DFT results

| Crystal | Symmetry | Theory | Formation energy [eV/atom] |
|---|---|---|---|
| tetragonal OsInGa2 | P42/mnm | r2SCAN | -0.16 |
| K3Au3Bi2 | Cmce | r²SCAN+rVV10 | -0.36 |